DFT results

Q: What does PBEsol give for InAlB2P4 (#25)?
A: The frequency of the lowest Γ-point optical mode (negative values denote imaginary frequencies) is 82.97 1/cm.

Q: What does HSE06 give for Al3B2P3As2 (R3m) (+1.5% biaxial strain in the (0001) plane)?
A: The frequency of the lowest Γ-point optical mode (negative values denote imaginary frequencies) is 71.04 1/cm.